{"formula": "substitutional Cl at the Ru site of the Σ5 (210)[001] symmetric tilt grain boundary in CsCl-type RuAl", "case": "area per solute atom of 1.19 nm²", "xc": "r2SCAN meta-GGA", "remark": "not checked against measurements", "E_seg,min (from a substitutional site in bulk RuAl, negative if bound) [eV]": -1.38}
{"formula": "(CH₃)₃CNH₂* dissociation to (CH₃)₃CNH* + H* over ε-TaN(101̄1) with N termination", "xc": "optB88-vdW//rev-vdW-DF2", "remark": "not checked against measurements", "ΔE of reaction with adsorbates at infinite separation [eV]": -1.12}
{"formula": "the reaction PtCl2(CO)2(g) + 4 SiH3Cl(g) → PtSi(s) + 3 SiCl2(g) + 2 CO(g) + 6 H2(g)", "xc": "optB88-vdW//rev-vdW-DF2", "remark": "this method missed its lab check, putting depositions too far uphill", "ΔE_elec of reaction [eV]": 2.20, "thermodynamic driving force as ΔG of reaction at 200 °C, each gas at 1 bar [eV]": -1.85, "thermodynamic driving force as ΔG of reaction at 300 °C, each gas at 1 bar [eV]": -2.60, "thermodynamic driving force as ΔG of reaction at 400 °C, each gas at 1 bar [eV]": -3.36}
{"formula": "bare Pt(111) vs. a-SiO₂ (4.1 OH/nm²)", "case": "initial uptake of tricarbonyl(trimethylenemethane)ruthenium after the inhibitor acetylacetone (enol) (100 Pa; a layer with a one-molecule gap in each cell wherever it stays), precursor supplied at 10 Pa", "xc": "transition-state theory on optB88-vdW//r²SCAN+rVV10 (no better than guessing on published processes)", "remark": "r2SCAN+rVV10 missed its lab check on sticking probabilities; first steps on ideal surfaces, not a film's selectivity; one patch of a glass that a learned potential made; the reference surface relaxed to a lower form; the slab has a lower form; this approach missed its lab check on selectivity; uptake on Pt(111) may be too high", "log10 of the relative uptake rate on Pt(111) versus SiO₂ at 150 °C": 4.6}
{"formula": "Al", "sg": "Fm-3m", "case": "in uniaxial strain normal to (111), lateral lattice held", "xc": "r2SCAN meta-GGA", "spacing of the Al-Al neighbours stretched most by the load at 0% strain in tension [Å]": 2.820, "spacing of the Al-Al neighbours stretched most by the load at 1.2% strain in tension [Å]": 2.843, "spacing of the Al-Al neighbours stretched most by the load at 3% strain in tension [Å]": 2.877, "spacing of the Al-Al neighbours stretched most by the load at 6% strain in tension [Å]": 2.934, "spacing of the Al-Al neighbours stretched most by the load at 9% strain in tension [Å]": 2.992, "spacing of the Al-Al neighbours stretched most by the load at 12% strain in tension [Å]": 3.050}
{"formula": "gaseous Ga(SMe)3⁻", "case": "doublet, anion of: tris(methanethiolato)gallium", "xc": "ωB97X-D3(BJ)", "zero-point vibrational energy [eV]": 3.187}
{"formula": "vacuum-separated ZrO₂ (112) slab containing 8 cation planes and constructed from the tetragonal structure (space group P42/nmc)", "case": "indices referred to a 3.6 × 3.6 × 5.2 Å cell, 1 O adsorbed as peroxide per 37 Å² surface cell on each side", "xc": "r²SCAN+rVV10", "remark": "not checked against measurements", "average cation Bader charge in cation layer 1 from the surface (averaged over both surfaces) [e]": 2.62, "average cation Bader charge in cation layer 2 from the surface (averaged over both surfaces) [e]": 2.66, "average cation Bader charge in cation layer 3 from the surface (averaged over both surfaces) [e]": 2.70, "average cation Bader charge in cation layer 4 from the surface (averaged over both surfaces) [e]": 2.68}
{"formula": "interstitial O in amorphous In-Ga-Zn oxide (In:Ga:Zn = 3:1:1)", "case": "at a site where it rests at charge 0 as a peroxide ion, with O bonded to In at 2.16 Å, In at 2.26 Å, In at 2.42 Å, and O bonded to In at 2.23 Å, In at 2.30 Å, In at 2.35 Å", "xc": "DD-PBE0", "remark": "a learned potential made the glass; not checked against measurements, and a related check on crystals missed; one site in one model", "(0/2-) thermodynamic transition level below the conduction band edge [eV]": 0.76, "(0/2-) thermodynamic transition level above the valence band edge [eV]": 2.32}
{"formula": "amorphous InGaZnO4 of low density (4.75 g/cm³)", "case": "In atom (bonded to 4 O; 3.24 Å from the defect) at interstitial H (charge -1; as H on metal; nearest metals Zn at 1.6 Å, In at 2.1 Å, Zn at 2.1 Å, Ga at 3.0 Å and In at 3.2 Å)", "xc": "LAK on r²SCAN geometries", "remark": "such values missed their lab check, which had only other elements; a learned potential made the glass; usually not the lowest form at this charge", "¹¹⁵In NMR quadrupolar coupling parameter C_Q [MHz]": -320}
{"formula": "BH₃ + F → BH₂ + HF reaction with all species adsorbed on Mo(321)", "xc": "RPBE//rev-vdW-DF2", "activation energy E_a (reference: reactants adsorbed separately) [eV]": 1.73}
{"formula": "zinc-blende InP", "sg": "F-43m", "case": "Gd on In's site, neutral, 1e20 defects/cm³", "xc": "PBEsol (partly with r²SCAN force constants) + T-matrix and Boltzmann transport", "remark": "the same calculation in r2SCAN missed its lab check", "κ_ph at 300 K for a 20 nm phonon-boundary scattering length [W/m·K]": 3.52, "κ_ph at 300 K for a 100 nm phonon-boundary scattering length [W/m·K]": 7.08, "κ_ph at 300 K for a 1000 nm phonon-boundary scattering length [W/m·K]": 12.2}
{"formula": "zinc-blende AlP", "case": "Taᵢ, using elemental reference phases for the atomic chemical potentials", "xc": "rev-vdW-DF2 with HSE06 band edges", "remark": "a lower state may be missing; not checked against measurements", "defect formation energy at mid-gap [eV]": 3.53, "thermodynamically stable charge state at E_F = E_VBM + E_g/2 [e]": 2}
{"formula": "aqueous cleavage of the Si-As bond of SiH2(OH)-AsH2 (a cluster model of arsenic-doped silicon) by water", "case": "extra explicit H2O: 3, medium: pure water, mechanism: direct with no adduct", "xc": "ωB97M-V/C-PCM//B3LYP-D4", "remark": "this method missed its lab check; the change with temperature is unreliable", "decadic logarithm of the Eyring–Polanyi rate per bond in s⁻¹ at 80 °C in neat water": 0.4, "decadic logarithm of the Eyring–Polanyi rate per bond in s⁻¹ at 160 °C in neat water": 1.4}
{"formula": "dimerized Si(100)-(2×1) slab with one Si–OH and one Si–H bond per dimer (all Si–OH on the same side of the row)", "case": "band of the C-H stretch of CH2 bonded to C and N (the lower in wavenumber of 2 such; one mode per cell) at the reacting site after the step O-H* + Hf(NEtMe)4 → O-Hf(NEtMe)3* + HNEtMe, simulation cell of 1.2 nm²", "xc": "DFT (PBEsol)", "remark": "the product may have lower forms", "average length of the stretching bonds [Å]": 1.114}
{"formula": "AlCl3 adsorbed on Al/Sc-terminated Al3Sc(111)", "xc": "detailed balance with unit sticking on optB88-vdW//rev-vdW-DF2", "remark": "the same calculation in rev-vdW-DF2 missed its lab check on binding energies", "log10 of the desorption rate constant in s⁻¹ at 200 °C": -3.0, "log10 of the desorption rate constant in s⁻¹ at 300 °C": 0.2, "log10 of the desorption rate constant in s⁻¹ at 400 °C": 2.5}
{"formula": "amorphous In-Ga-Zn oxide (In:Ga:Zn = 1:1:4)", "case": "O atom (bonded to 1 Ga and 3 Zn; 3.11 Å from the defect) at an O vacancy holding one H (charge +1; as H on metal; the missing O was bonded to 1 In, 1 Ga and 1 Zn; nearest metals In at 1.8 Å, Zn at 2.5 Å, Ga at 2.6 Å, In at 3.2 Å and Zn at 3.4 Å)", "xc": "HSE06 on r²SCAN geometries", "remark": "such values missed their lab check; a learned potential made the glass", "¹⁷O C_Q [MHz]": -2.38}
{"formula": "the reaction H2O* → OH* + H* on Si-terminated MnP-type RhSi(011) (axes b < a < c)", "xc": "rev-vdW-DF2", "O–H distance in the transition state, breaking bond [Å]": 1.26, "modulus of the imaginary harmonic frequency of the transition structure on a rigid slab [cm-1]": 1182, "net atomic Bader charges summed over the adsorbate in the transition state [e]": -0.34, "E_ZPE(TS) − E_ZPE(IS) [eV]": -0.16}
{"formula": "O + La system (two neutral atoms in free space)", "case": "lowest electronic state found, head-on collision, vs. center-of-mass energy", "xc": "scalar-relativistic CCSD(T)", "remark": "not checked against measurements; a point of its curve is missing", "r_min(E = 1000 eV) [Å]": 0.476}
{"formula": "CH₂CNC adsorbed on O-precovered Ru(0001) with 9.8 O atoms per nm²", "case": "A = 1.02 nm²", "xc": "rev-vdW-DF2", "minimum adsorbate–surface C–Ru distance [Å]": 1.99, "minimum adsorbate–surface N–Ru distance [Å]": 2.23, "d_max(C-N) within the adsorbate [Å]": 1.40, "r(C–C) within the adsorbate [Å]": 1.42, "d_max(C-H) within the adsorbate [Å]": 1.10}
{"formula": "amorphous multicomponent oxide with In, Ga and Zn cations in a mole ratio of 2:1:1", "case": "In atom (bonded to 7 O; 2.96 Å from the defect) at interstitial H (charge -1; as a hydroxyl; nearest metals Zn at 2.3 Å, In at 2.6 Å, In at 2.7 Å, In at 3.0 Å and In at 3.0 Å)", "xc": "HSE06 on r²SCAN geometries", "remark": "such values missed their lab check, which had only other elements; a learned potential made the glass; it may ionize in a larger cell; metals trap two of the electrons, and in HSE06 such forms are almost never as stable as charge +1; the sign means little, as η is near 1", "¹¹⁵In NMR quadrupolar coupling parameter C_Q [MHz]": -177}
{"formula": "monoclinic HfO2", "sg": "P21/c", "case": "interstitial Li, charge 0, spin 1/2, about C1 symmetry, nucleus: Hf with 7 O at 2.05 to 2.23 Å, 3.3 Å from the atom with the most spin", "xc": "HSE06 hybrid DFT", "remark": "hardly checked against measurements for such a metal; this charge is never the stable one; the orbital term is left out, and may be large; the isotropic part lacks core polarization", "A_iso(¹⁷⁷Hf) [MHz]": 16.8, "dipolar ¹⁷⁷Hf hyperfine coupling constant T (A∥ = a_iso + 2T) [MHz]": -0.84}
{"formula": "clean (100) surface of TiN", "case": "reaction C4H9S* → C4H9* + S* at a full inhibitor layer of butanethiol (bound by BuSH → C4H9S* + ½ H2; 5.6 per nm²), supercell area of 1.78 nm²", "xc": "RPBE//r²SCAN+rVV10", "remark": "r2SCAN+rVV10 missed its lab check on layers' densities and losses", "kinetic barrier [eV]": 2.90}
{"formula": "amorphous HfO₂ layer between (001)-oriented TiN electrodes with an added O coverage of 5.2 nm⁻²", "case": "at interface 1", "xc": "HSE06 hybrid DFT", "remark": "one small model of the interface; this method failed its lab check on electron barriers", "p-type SBH, E_F − E_VBM(oxide) [eV]": 2.78}
{"formula": "amorphous Al₂O₃ bearing 7.2 OH groups per square nanometer", "case": "O atom (bonded to H and C, and to Al of the surface) of intact adsorbed iPrOH, coverage = 0.90/nm2", "xc": "PBEsol ΔSCF on r²SCAN+rVV10 geometries", "remark": "one small patch, and a learned potential made the glass; the surface is metastable, as it has a lower form", "O 1s core ionization energy (relative to the vacuum level of the surface with no adsorbate, calibrated using one experimental peak) [eV]": 539.42, "O 1s core-level shift with respect to the substrate line [eV]": 3.38}
{"formula": "reaction GeH₃(OH)(g) → GeH₂(OH)(g) + H(g)", "xc": "ωB97M-V//ωB97X-D3(BJ)", "remark": "not checked against measurements", "bond cleavage energy at 0 K [eV]": 3.48}
{"formula": "clean W(110)", "case": "reaction Mo(CO)6 → Mo(CO)5* + CO* at a full inhibitor layer of methanesulfonic acid (bound by MeSO3H → CH3SO3* + ½ H2; 6.1 per nm²), 1.48 nm² periodic slab, gas held at 10 Pa", "xc": "transition-state theory on rev-vdW-DF2//r²SCAN+rVV10", "remark": "not checked against measurements; from a constrained structure, not a true saddle; the final products' energy is unknown; with estimated vibrations", "log10(r_net / s⁻¹) per site at 150 °C, competing reactions neglected": -93.6, "log10(r_net / s⁻¹) per site at 250 °C, competing reactions neglected": -76.2, "log10(r_net / s⁻¹) per site at 350 °C, competing reactions neglected": -64.4}
{"formula": "gas-phase reaction Hf(N(CH3)2)3Cp + C6H5OH → Hf(OC6H5)(N(CH3)2)2Cp + HN(CH3)2", "case": "second reactant: a molecular model of a phenolic hydroxyl; surface modeled: an oxidised carbon mask, or a resist", "xc": "ωB97X-D3(BJ)", "reacting Hf-N bond length in reactant 1 [Å]": 2.05, "MBO(Hf–N) for the reacting bond in the first reactant": 1.04, "Hf partial charge in the first reactant (Hirshfeld scheme) [e]": 0.63, "r(H-O) for the reacting bond of reactant 2 [Å]": 0.96, "MBO(H–O) for the reacting bond in the second reactant": 0.96}
{"formula": "reaction Ge(OH)₂(g) + e⁻ → Ge(OH)⁻(g) + OH(g)", "xc": "CCSD(T)//ωB97X-D3(BJ)", "remark": "not checked against measurements", "0 K thermochemical threshold energy [eV]": 3.96}
{"formula": "CHCC adsorbed on Si-terminated IrSi(011) (axes b < a < c)", "xc": "rev-vdW-DF2", "remark": "this method missed its lab check", "E_f (vs. CH₄(g), H₂(g)) [eV]": 5.25}
{"formula": "Si dangling bond (backed by two Ge and one O) with Al in place of the Si near the interface of HfO2/SiO2 on Si0.75Ge0.25(001) strained to Si", "case": "Si₀.₇₅Ge₀.₂₅ side of interface 4, the lower (001) face of Si₀.₇₅Ge₀.₂₅ against SiO₂, 0.4 Å in", "xc": "HSE06 hybrid DFT", "remark": "one site in one model", "total spin moment in charge state 0 [Bohr magnetons]": 0.00, "shortest bond length of the Al atom, to O, charge state 0 [Å]": 1.687, "IAO atomic charge of Al for the defect in charge state 0 [e]": 0.77}
{"formula": "NbRh", "sg": "Pmma", "case": "monocrystalline with (010) top facet, current flow along [001], zero surface specularity", "xc": "PBEsol + a Boltzmann size-effect model", "remark": "not checked against measurements; its bulk resistivity comes from a calculation that missed its lab check; the lattice has imaginary phonons at 295 K in one or more functionals", "ρ_film (5 nm, 295 K) [μΩ cm]": 30.5, "ρ_film (10 nm, 295 K) [μΩ cm]": 27.9, "ρ_film (20 nm, 295 K) [μΩ cm]": 26.7}
{"formula": "surface reaction SiHI₃_ads → SiHI₂_ads + I_ads on single-crystal Cu(111)", "xc": "harmonic transition-state theory on r²SCAN+rVV10//rev-vdW-DF2", "remark": "the same calculation in rev-vdW-DF2 missed its lab check on barriers; it probably has a faster way to split; a reactant or product has no intact minimum", "log10(k_1/s⁻¹), forward step, T = 200 °C": 12.8, "log10(k_1/s⁻¹), forward step, T = 300 °C": 12.8, "log10(k_1/s⁻¹), forward step, T = 400 °C": 12.8, "reactive sticking coefficient at 300 °C (log10)": 0.0}